formula & symmetry & functional & electrons per atom (filled shells, Bi 6s) & band centre from the valence band top (filled shells, Bi 6s) [eV] & electrons per atom (filled shells, Bi 6p) & band centre from the valence band top (filled shells, Bi 6p) [eV] & electrons per atom (filled shells, Ni 3d) & band centre from the valence band top (filled shells, Ni 3d) [eV] \\
\hline
monoclinic Bi12NiO20 & C2, No. 5 & r2SCAN+U & 1.7 & -8.34 & 1.4 & -3.55 & 7.9 & -4.37 \\